Computed values

| Crystal | Symmetry | Method | Computed VBM–CBM gap [eV] |
|---|---|---|---|
| monoclinic Na2SnS3 | Cc, No. 9 | DFT-HSE06 | 2.91 |
| rhombohedral LiPt2AlO6 | R3, No. 146 | DFT-HSE06 | 3.80 |